1. Ba2AgGa4Al3 (space group P-4m2): r2SCAN (ρλ)_max (worst transport axis) 37.1 ×10⁻¹⁶ Ω m²
2. Ca3RhAu2 (space group Pnma, No. 62): r2SCAN (ρλ)_max (worst transport axis) 36.3 ×10⁻¹⁶ Ω m²
3. Sc4CuAuC2 (space group P-6m2, No. 187): r2SCAN (ρλ)_max (worst transport axis) 32.4 ×10⁻¹⁶ Ω m², spin polarisation of the current 17 %
4. AuSb2As (space group R-3m, No. 166): r2SCAN (ρλ)_max (worst transport axis) 8.61 ×10⁻¹⁶ Ω m²
5. Sc6As3P2S (space group C2/m, No. 12): r2SCAN (ρλ)_max (worst transport axis) 38.2 ×10⁻¹⁶ Ω m²
6. Y2ScRuGa3Ge2 (space group Amm2, No. 38): r2SCAN (ρλ)_max (worst transport axis) 59.8 ×10⁻¹⁶ Ω m²
7. La4YMg (space group P4/mmm, No. 123): r2SCAN (ρλ)_max (worst transport axis) 33.2 ×10⁻¹⁶ Ω m², spin polarisation of the current 22 %
8. Ni2AgSi4 (space group R-3m, No. 166): r2SCAN (ρλ)_max (worst transport axis) 37.4 ×10⁻¹⁶ Ω m²
9. Ti6Cr7 (space group R-3m, No. 166): r2SCAN (ρλ)_max (worst transport axis) 24.8 ×10⁻¹⁶ Ω m², spin polarisation of the current -13 %
10. Ba2Ga2Al (space group C2/m): r2SCAN (ρλ)_max (worst transport axis) 55.6 ×10⁻¹⁶ Ω m²
11. EuMoON2 (space group P1, No. 1): r2SCAN (ρλ)_max (worst transport axis) 106 ×10⁻¹⁶ Ω m², spin polarisation of the current -64 %
12. Cu5AuZn7 (space group Imm2, No. 44): r2SCAN (ρλ)_max (worst transport axis) 13.8 ×10⁻¹⁶ Ω m²